Zn3TiRh4 [P4/mmm, No. 123], same cell size and shape as Al3TiRh4; BEEF-vdW; electronic DOS in a window of about ±0.2 eV centered on the Fermi energy: 0.387 states/eV per atom
TiNi [Pnma], on the lattice of TiIr; SOGGA11 (remark: doubtful: it relaxed to a cell whose proportions differ from the given one's by over 8%); electronic DOS in a window of about ±0.2 eV centered on the Fermi energy: 1.116 states/eV per atom